DFT results

When Bi2EuS4 (Pnma) is calculated with r²SCAN, the field gradient Vzz (Eu) is -3.45 ×10²¹ V/m², the field gradient's asymmetry (Eu) is 0.56, the quadrupole coupling size (Eu) is 75.2 MHz and the highest NQR line (Eu) is 21.4 MHz.

We ran r2SCAN+rVV10 on orthorhombic elemental iodine and found that its field gradient Vzz (I) is 115 ×10²¹ V/m², its field gradient's asymmetry (I) is 0.35, its quadrupole coupling size (I) is 1911 MHz and its highest NQR line (I) is 561 MHz.

When BaMn2O7Tb2 (C2/m) is calculated with r2SCAN+U, the field gradient Vzz (Ba) is 10.9 ×10²¹ V/m², the field gradient's asymmetry (Ba) is 0.40, the quadrupole coupling size (Ba) is 61.9 MHz, the highest NQR line (Ba) is 31.8 MHz, the field gradient Vzz (Mn) is 0.73 ×10²¹ V/m² and the field gradient's asymmetry (Mn) is 0.82.

When SrPuGe (P4/nmm) is calculated with r²SCAN, the field gradient Vzz (Sr) is 2.36 ×10²¹ V/m², the field gradient's asymmetry (Sr) is 0.00, the quadrupole coupling size (Sr) is 17.4 MHz, the highest NQR line (Sr) is 2.90 MHz, the field gradient Vzz (Ge) is 0.32 ×10²¹ V/m² and the field gradient's asymmetry (Ge) is 0.00.

When Ca2MgO6Rh (P2_1/c) is calculated with r²SCAN, the field gradient Vzz (Ca) is -2.04 ×10²¹ V/m², the field gradient's asymmetry (Ca) is 0.23, the quadrupole coupling size (Ca) is 2.01 MHz, the highest NQR line (Ca) is 0.428 MHz, the field gradient Vzz (Mg) is -0.33 ×10²¹ V/m² and the field gradient's asymmetry (Mg) is 0.46.

When kesterite copper zinc tin selenide is calculated with r²SCAN, the field gradient Vzz (Se) is 24.5 ×10²¹ V/m² and the field gradient's asymmetry (Se) is 0.31.

When Ni2Sc2Zn3 (C2/m) is calculated with r²SCAN, the field gradient Vzz (Sc) is -1.86 ×10²¹ V/m², the field gradient's asymmetry (Sc) is 0.28, the quadrupole coupling size (Sc) is 9.91 MHz, the highest NQR line (Sc) is 2.11 MHz, the field gradient Vzz (Ni) is 4.82 ×10²¹ V/m² and the field gradient's asymmetry (Ni) is 0.27.

We ran r2SCAN+rVV10 on CeI6Pb (C2/c) and found that its field gradient Vzz (Pb) is -1.24 ×10²¹ V/m², its field gradient's asymmetry (Pb) is 0.20, its field gradient Vzz (Ce) is 0.63 ×10²¹ V/m² and its field gradient's asymmetry (Ce) is 0.21.

When HfNiZr (Fddd) is calculated with r²SCAN, the field gradient Vzz (Hf) is -13.8 ×10²¹ V/m², the field gradient's asymmetry (Hf) is 0.15, the quadrupole coupling size (Hf) is 1127 MHz, the highest NQR line (Hf) is 241 MHz, the field gradient Vzz (Zr) is -12.1 ×10²¹ V/m² and the field gradient's asymmetry (Zr) is 0.48.

When AsCa2Cl3Yb (P4/mmm) is calculated with r2SCAN+rVV10, the field gradient Vzz (Ca) is -5.06 ×10²¹ V/m², the field gradient's asymmetry (Ca) is 0.00, the quadrupole coupling size (Ca) is 4.99 MHz, the highest NQR line (Ca) is 1.07 MHz, the field gradient Vzz (As) is -0.167 ×10²¹ V/m² and the field gradient's asymmetry (As) is 0.00.

When Sb3O2S2 (C2/m) is calculated with r2SCAN+rVV10, the field gradient Vzz (O) is -7.77 ×10²¹ V/m², the field gradient's asymmetry (O) is 0.18, the quadrupole coupling size (O) is 4.81 MHz, the highest NQR line (O) is 1.43 MHz, the field gradient Vzz (S) is 6.09 ×10²¹ V/m² and the field gradient's asymmetry (S) is 0.89.

We ran r²SCAN on Ba2Ga3In4Sn (P-4m2) and found that its field gradient Vzz (Ba) is 2.40 ×10²¹ V/m², its field gradient's asymmetry (Ba) is 0.39, its quadrupole coupling size (Ba) is 13.7 MHz, its highest NQR line (Ba) is 7.00 MHz, its field gradient Vzz (Sn) is -13.2 ×10²¹ V/m² and its field gradient's asymmetry (Sn) is 0.00.

We ran r2SCAN+rVV10 on Fr2GeSe4 (C2/m) and found that its field gradient Vzz (Ge) is -8.42 ×10²¹ V/m², its field gradient's asymmetry (Ge) is 0.31, its quadrupole coupling size (Ge) is 39.9 MHz and its highest NQR line (Ge) is 6.60 MHz.

When Zr2V4Ga3N3 (C2/c) is calculated with r²SCAN, the field gradient Vzz (Zr) is -0.68 ×10²¹ V/m², the field gradient's asymmetry (Zr) is 0.30, the quadrupole coupling size (Zr) is 2.90 MHz and the highest NQR line (Zr) is 0.854 MHz.

When CuK2NiO4 (Fdd2) is calculated with r2SCAN+U, the field gradient Vzz (Cu) is -7.49 ×10²¹ V/m², the field gradient's asymmetry (Cu) is 0.41, the quadrupole coupling size (Cu) is 39.9 MHz, the highest NQR line (Cu) is 20.5 MHz, the field gradient Vzz (Ni) is -13.9 ×10²¹ V/m² and the field gradient's asymmetry (Ni) is 0.58.

When AgCa3Sn (Cmcm) is calculated with r²SCAN, the field gradient Vzz (Ag) is -1.57 ×10²¹ V/m², the field gradient's asymmetry (Ag) is 0.05, the field gradient Vzz (Sn) is 4.77 ×10²¹ V/m² and the field gradient's asymmetry (Sn) is 0.19.

When BiKLi6O6 (R-3m) is calculated with r²SCAN, the field gradient Vzz (O) is 9.10 ×10²¹ V/m², the field gradient's asymmetry (O) is 0.17, the quadrupole coupling size (O) is 5.64 MHz and the highest NQR line (O) is 1.68 MHz.

We ran r²SCAN on Pd2Pt5Cu2 (C2/m) and found that its field gradient Vzz (Pd) is -0.80 ×10²¹ V/m², its field gradient's asymmetry (Pd) is 0.85, its quadrupole coupling size (Pd) is 12.7 MHz, its highest NQR line (Pd) is 3.45 MHz, its field gradient Vzz (Cu) is 0.87 ×10²¹ V/m² and its field gradient's asymmetry (Cu) is 0.10.

We ran r2SCAN+U on CrLi2Mn3O8 (C2/m) and found that its field gradient Vzz (Li) is -0.031 ×10²¹ V/m², its field gradient's asymmetry (Li) is 0.10, its quadrupole coupling size (Li) is 0.030 MHz, its highest NQR line (Li) is 0.015 MHz, its field gradient Vzz (Cr) is -1.73 ×10²¹ V/m² and its field gradient's asymmetry (Cr) is 0.93.

We ran r²SCAN on LuMg3Rh4 (R-3m) and found that its field gradient Vzz (Lu) is 0.18 ×10²¹ V/m², its field gradient's asymmetry (Lu) is 0.00, its quadrupole coupling size (Lu) is 14.9 MHz and its highest NQR line (Lu) is 3.20 MHz.

We ran r2SCAN+rVV10 on Ba2BeS5Zr (Cmc2_1) and found that its field gradient Vzz (Be) is -0.33 ×10²¹ V/m², its field gradient's asymmetry (Be) is 0.63, its quadrupole coupling size (Be) is 0.419 MHz, its highest NQR line (Be) is 0.223 MHz, its field gradient Vzz (Zr) is -9.33 ×10²¹ V/m² and its field gradient's asymmetry (Zr) is 0.27.

We ran r2SCAN+U on Er2Co(SO4)2(TeO3)2 (P-1) and found that its field gradient Vzz (S) is 1.70 ×10²¹ V/m², its field gradient's asymmetry (S) is 0.68, its quadrupole coupling size (S) is 2.85 MHz and its highest NQR line (S) is 1.53 MHz.

When Ca7F3KO12Si3 (P31c) is calculated with r²SCAN, the field gradient Vzz (F) is 1.94 ×10²¹ V/m² and the field gradient's asymmetry (F) is 0.64.

We ran r²SCAN on Fe3Ni6Al (P21/m) and found that its field gradient Vzz (Al) is 0.54 ×10²¹ V/m², its field gradient's asymmetry (Al) is 0.67, its quadrupole coupling size (Al) is 1.90 MHz and its highest NQR line (Al) is 0.531 MHz.